DFT results

r²SCAN predicts that an O atom (neighbours Ga at 1.83 Å (which has 3 O), In at 2.06 Å (6 O), In at 2.13 Å (5 O); 2.73 Å from the defect) at an O vacancy holding two H (charge 0; as two H on metals; the missing O was bonded to 1 In, 1 Ga and 1 Zn; nearest metals Ga at 2.0 Å, Zn at 2.2 Å, In at 2.2 Å, Ga at 3.0 Å and Zn at 3.7 Å) in low-density non-crystalline InGaZnO4 (mass density 4.75 g/cm³) (remark: such values missed their lab check; a learned potential made the glass) has a ¹⁷O C_Q of 4.71 MHz and a ηQ of 0.46.

LAK on r2SCAN geometries predicts that an O atom (bonded to 1 In, 1 Ga and 1 Zn; 3.11 Å from the defect) at an O vacancy holding two H (charge 0; as two H on metals; the missing O was bonded to 2 In, 1 Ga and 1 Zn; nearest metals Zn at 1.9 Å, In at 2.2 Å, Ga at 2.3 Å, In at 2.6 Å and Zn at 3.1 Å) in amorphous 2:1:2 indium-gallium-zinc oxide (remark: such values missed their lab check; a learned potential made the glass; includes a lasting rearrangement of the glass) has a ¹⁷O C_Q of 4.21 MHz.

r²SCAN predicts that an O atom (bonded to 2 In and 1 Ga; to 1 In and 2 Ga without the defect; 3.43 Å from the defect) at interstitial H (charge +1; as a hydroxyl; nearest metals In at 2.7 Å, Ga at 2.7 Å, In at 2.8 Å, In at 2.8 Å and Ga at 3.2 Å) in amorphous In-Ga-Zn oxide (In:Ga:Zn = 4:2:3) (remark: such values missed their lab check; a learned potential made the glass; the sign means little, as η is near 1) has a ¹⁷O C_Q of -2.35 MHz and a ηQ of 0.91.

r²SCAN gives an O atom (of a hydroxyl; neighbours In at 2.17 Å (which has 5 O), In at 2.32 Å (6 O), In at 2.37 Å (6 O); H at 0.978 Å; 0.98 Å from the defect) at interstitial H (charge -1; as a hydroxyl; nearest metals In at 2.6 Å, In at 2.7 Å, In at 2.8 Å, In at 2.9 Å and In at 3.1 Å) in amorphous In-Ga oxide (In:Ga = 3:1) (remark: such values missed their lab check; a learned potential made the glass; it may ionize in a larger cell; metals trap two of the electrons, and in HSE06 such forms are almost never as stable as charge +1) a ¹⁷O C_Q of -4.90 MHz and a ηQ of 0.30.

r2SCAN with semicore states predicts that an O atom (bonded to 1 In, 2 Ga and 1 Zn at 1.85 to 2.33 Å) in amorphous 1:1:2 indium-gallium-zinc oxide (melt-quench model no. 3, without defects) (remark: such values missed their lab check; a learned potential made the glass) has a ¹⁷O C_Q of 3.36 MHz.